Q: What does DFT-LDA give for the (001) face of γ-tin(II) fluoride (6.2 Å thick) (remark: doubtful: it includes the strain energy of another functional's geometry)?
A: The surface energy per unit area is 0.55 J/m².

Task: estimate the GGA-PBEsol result for ZnPtY2 (P4/mmm).
Answer: D(E) averaged from about 0.2 eV below to about 0.2 eV above EF 0.594 states/eV per atom and ⟨vF⟩ 4.559 10⁵ m/s

Q: What does MACE-MPA-0 (machine-learned potential) give for a neutral zirconium interstitial in lead zirconate titanate 50/50 (I4mm) (supercell size: 30 atoms, reference: pure elements)?
A: The E_form is 0.76 eV.

Q: What does GGA-PBE give for a neutral gallium-on-arsenic antisite in gallium(III) arsenide (54-atom host supercell)?
A: The mean outward relaxation of the nearest neighbours around the defect is -0.013 Å and the largest atomic shift in the host crystal is 0.013 Å.